V3C (space group Pnma), (010) surface, 6.5 Å film by HSE06 hybrid DFT (remark: doubtful: it includes the strain energy of another functional's geometry) → surface energy 2.98 J/m²